Computed values

Crystal  Symmetry  System  Method  Remark  Result
hexagonal Mg₄Zn₃  P6/mmm, #191  neutral missing magnesium atom (V_{Mg}) (14-fold site), in the zinc-rich limit, using a cell of 42 atoms  PET-OMAD-S (machine-learned potential)  -  formation energy 0.59 eV
cubic Ti₃Zn₃N  Fd-3m, #227  -  WC  doubtful: it includes the strain energy of another functional's geometry  formation energy -0.90 eV/atom
Ti4GaAlN2  P-6m2  neutral Ti vacancy (site 1 of 2), 32-atom cell  HSE06  -  density of states within about 0.4 eV of the Fermi level 0.297 states/eV per atom
NaSrAs  F-43m  neutral Sr vacancy, 24-atom cell  BEEF-vdW  -  net spin moment of the cell 2 μB; largest spin moment on one atom 0.188 μB
layered hexagonal MgMoN₂  -  zirconium-for-molybdenum substitution (Zr_{Mo}), 1 out of 8  r2SCAN  -  lattice constant a 2.945 Å; lattice constant c 10.50 Å; mean distance from the doped site to its 6 nearest neighbours 2.184 Å; change in volume per atom 2.290 %
ZrIn2Ga  I4/mmm  (100) surface, 8.2 Å film  r2SCAN+SOC  doubtful: it includes the strain energy of another functional's geometry  surface energy 1.35 J/m2
ZrCuSn  P63mc  neutral Zr vacancy, 36-atom cell, from the pure elements  PBEsol  -  formation energy 1.62 eV
tetragonal In₂TiZnN  P4/mmm, #123  -  LDA  -  density of states within about 0.4 eV of the Fermi level 0.730 states/eV per atom
tetragonal Zr₂PtSi₂ (1 0 0) surface  P4/mbm, #127  12.7 Å thick film  r2SCAN+SOC  -  density of states within about 0.2 eV of the Fermi level 0.450 states/eV per atom
monoclinic Ta₃Mo (0 1 0) surface  P2₁/m, #11  4.6 Å thick film  PET-OMAD-S (machine-learned potential)  -  surface energy 2.68 J/m2
monoclinic Fe₄Pt₃Pd₂ (1 0 0) surface  C2/m, #12  8.0 Å thick film  HSE12s  doubtful: it includes the strain energy of another functional's geometry  surface energy 1.64 J/m2
Cs6KNaS4  I-42m  -  WC  -  formation energy -1.22 eV/atom
Ta2CrSe4Te2  P3m1  -  SCAN+rVV10  not the ground state; doubtful  density of states within about 0.4 eV of the Fermi level 0.623 states/eV per atom
Mg4RhGa  I4/mcm  -  r2SCAN  -  density of states within about 0.4 eV of the Fermi level 0.353 states/eV per atom
Ba₃Pd₂Ge₄  -  slab model of the (110) surface, thickness t ≈ 8 Å (ordered-cell indices)  rev-vdW-DF2  -  work function 3.25 eV
tetragonal TaRh₈ (1 1 0) surface  I4/mmm, #139  11.4 Å thick film  WC  doubtful: it includes the strain energy of another functional's geometry  surface energy 2.58 J/m2